When the gas-phase dissociation AlCl2(NMe3) → AlCl(NMe3) + Cl is calculated with r²SCAN-D4//ωB97X-D3(BJ) (remark: not checked against measurements), the bond dissociation energy (BDE) at 0 K is 4.08 eV.

We ran r²SCAN-D4//ωB97X-D3(BJ) on the removal of one fluorine atom from an isolated GeF$_4$(NH$_3$) molecule to leave GeF$_3$(NH$_3$) (remark: not checked against measurements) and found that its bond dissociation energy (BDE) at 0 K is 5.26 eV.

When the gas-phase dissociation RhCp(CO) → Rh(CO) + Cp is calculated with CCSD(T)//ωB97X-D3(BJ) (remark: not checked against measurements; some of this molecule's thresholds have a large triples correction; a ground state's spin is unsure), the bond dissociation energy (BDE) at 0 K is 3.22 eV.

We ran ωB97M-V//ωB97X-D3(BJ) on the removal of one fluorine atom from an isolated RuF$_2$ molecule to leave RuF (remark: not checked against measurements) and found that its bond dissociation energy (BDE) at 0 K is 5.04 eV.

When the removal of one hydrogen atom from an isolated HNiPr$_2$ molecule to leave NiPr$_2$ (parent molecule: diisopropylamine) is calculated with PBE0-D3(BJ)//ωB97X-D3(BJ) (remark: not checked against measurements), the bond dissociation energy (BDE) at 0 K is 3.81 eV.

When the removal of one hydrogen atom from an isolated SiH$_3$(CF$_3$) molecule to leave SiH$_2$(CF$_3$) is calculated with PBE0-D3(BJ)//ωB97X-D3(BJ) (remark: not checked against measurements), the bond dissociation energy (BDE) at 0 K is 3.75 eV.

We ran r²SCAN-D4//ωB97X-D3(BJ) on the gas-phase dissociation Ni(CO)3(CNMe) → Ni(CO)2(CNMe) + CO (CNMe: methyl isocyanide) (remark: not checked against measurements) and found that its bond dissociation energy (BDE) at 0 K is 1.38 eV.

When the gas-phase dissociation CuCl(py) → CuCl + pyridine (py: pyridine) is calculated with B2GP-PLYP-D3(BJ)//ωB97X-D3(BJ) (remark: not checked against measurements), the bond dissociation energy (BDE) at 0 K is 2.06 eV.

We ran CCSD(T)//ωB97X-D3(BJ) on the gas-phase dissociation TeMeBr → TeBr + CH3 (remark: not checked against measurements) and found that its bond dissociation energy (BDE) at 0 K is 2.18 eV.

When the gas-phase dissociation BMe2(O2CH) → BMe2 + O2CH is calculated with r²SCAN-D4//ωB97X-D3(BJ) (remark: not checked against measurements), the bond dissociation energy (BDE) at 0 K is 5.24 eV.

We ran B2GP-PLYP-D3(BJ)//ωB97X-D3(BJ) on the gas-phase dissociation Sn(CH2Ph)Cl3 → Sn(CH2Ph)Cl2 + Cl (remark: not checked against measurements) and found that its bond dissociation energy (BDE) at 0 K is 3.62 eV.

When cleavage of the Co(C$_2$H$_4$)–C$_2$H$_4$ bond in gas-phase Co(C$_2$H$_4$)$_2$ is calculated with CCSD(T)//ωB97X-D3(BJ) (remark: not checked against measurements; a ground state's spin is unsure), the bond dissociation energy (BDE) at 0 K is 1.95 eV.